First-principles data

With DFT-r2SCAN, we obtain for an O atom (bonded to 1 Ga and 2 Zn; 2.66 Å from the defect) at an O vacancy (charge +2; the missing O was bonded to 1 In and 3 Zn; nearest metals In at 2.0 Å, Zn at 2.0 Å, Zn at 2.3 Å, Zn at 3.1 Å and Zn at 3.2 Å) in low-density a-InGaZnO4 model with ρ = 4.75 g·cm⁻³ (remark: such values missed their lab check; a learned potential made the glass) a quadrupole coupling C_Q of ¹⁷O of 5.81 MHz and a field-gradient asymmetry η of 0.44.